DFT results

Crystal, Case, Theory, Remark, Lowest segregation energy relative to the same kind of site in bulk RuAl (negative if bound) [eV]
Σ7(321)[-111] symmetric tilt GB of CsCl-type RuAl with Co replacing Ru, solute coverage 1.0 atoms/nm², PBEsol, not checked against measurements, -0.36